[PBEsol] Au2Co3Mn2NNi [Fmm2]: net magnetic moment = 1.10 μB/atom
[LDA] AlGd, (110)-oriented film, about 8 Å thick, with Ga for the outermost Al: net magnetic moment = 3.62 μB/atom
[HSE06] Mn2Ga2Si, (0001) film, about 10 Å thick (on the ordered crystal's own axes), with In for the outermost Ga: net magnetic moment = 1.40 μB/atom
[HSEsol] Ba2SrFeO6 [I4/m], (100) surface, 5.9 Å film: net magnetic moment = 0.20 μB/atom
[PBEsol] (001) CrCu8 surface [I4/mmm], 5.4 Å film: net magnetic moment = 0.46 μB/atom
[PBEsol] (100) Fe2NaSb2 surface [I4/mmm], 6.9 Å film: net magnetic moment = 0.90 μB/atom
[PBEsol] FeMn5, (010)-oriented film, about 11 Å thick (remark: doubtful): net magnetic moment = 0.47 μB/atom
[PBEsol] (100) Fe5Rh surface [C2/m], 12.9 Å film: net magnetic moment = 2.34 μB/atom
[HSE06] Cl6CrRbV, (11-20)-oriented film, about 9 Å thick, with Br for the outermost Cl: net magnetic moment = 0.67 μB/atom
[PBEsol+SOC] OSU [P4/nmm]: net magnetic moment = 0.50 μB/atom
[LDA] (100) FOV surface [Pnma], 10.5 Å film: net magnetic moment = 0.67 μB/atom
[HSE06] (010) La2O6ScTi surface [P2_1/c], 8.5 Å film: net magnetic moment = 0.10 μB/atom
[HSE03] Fe3Al4 [C2/m]: net magnetic moment = 0.92 μB/atom
[OFR2] ordered Co2FeSi0.75Ge0.25 [Pm-3m]: net magnetic moment = 1.43 μB/atom
[SOGGA] (100) F8NiPd2 surface [C2/m], 8.9 Å film (remark: not the ground state; doubtful): net magnetic moment = 0.12 μB/atom
[PBEsol+SOC] (001) B1 NpS surface, 5.4 Å film: net magnetic moment = 1.76 μB/atom
[HSE06] (110) elpasolite CrF6NaRb2 surface, 11.9 Å film: net magnetic moment = 0.30 μB/atom
[LDA] CoLi2MgN2 [R3m] (remark: not the ground state): net magnetic moment = 0.27 μB/atom
[MS0] Br6MnSnTl2 [R-3]: net magnetic moment = 0.50 μB/atom
[r²SCAN] (010) Fe5Zn surface [Cmmm], 17.8 Å film: net magnetic moment = 2.16 μB/atom
[PBEsol] (010) NdO2 surface [C2/m], 6.0 Å film: net magnetic moment = 0.89 μB/atom
[PBEsol+SOC] DyNaSe2 [R-3m]: net magnetic moment = 1.23 μB/atom
[WC] AgAuNi7PdSr2 [P-6m2]: net magnetic moment = 0.27 μB/atom
[r2SCAN+SOC] AuFePt2 [P4/mmm]: net magnetic moment = 0.95 μB/atom
[r²SCAN] CoMoRu2 [P-6m2]: net magnetic moment = 0.55 μB/atom
[HSE06] (10-11) Ti2V2W3 surface [R-3m], 11.2 Å film: net magnetic moment = 0.70 μB/atom
[vdW-DF2] ordered MnBr0.25Cl0.25I2.5 [Imm2]: net magnetic moment = 1.00 μB/atom
[HSE06] CrCdO6I [P312], (11-20) surface, 5.1 Å film (remark: not the ground state): net magnetic moment = 0.11 μB/atom
[PBEsol] Fe4Ni5, (100) film, about 11 Å thick ({110} on the underlying cubic axes), with Mn for the outermost Fe: net magnetic moment = 1.65 μB/atom
[HSEsol] (001) CuMn4S8 surface [F-43m], 13.8 Å film (remark: not the ground state): net magnetic moment = 1.00 μB/atom
[r²SCAN] ErTl [Pm-3m], (110) surface, 10.6 Å film (remark: doubtful: the cells may be in different spin or electronic states, so their differences needn't come from the stated change): net magnetic moment = 1.40 μB/atom
[LDA] TiPd3Zn2 [P4/mmm], (101) surface, 11.0 Å film: net magnetic moment = 0.00 μB/atom